DFT results

At the DFT (r2SCAN) level, Ni4FeS4 (P4mm, no. 99) shows a shear modulus of 36 GPa and a Young's modulus of 91 GPa.

At the r2SCAN+rVV10 level, Al5As3Se3 (Cm, no. 8) shows a shear modulus of 34 GPa and a Young's modulus of 84 GPa.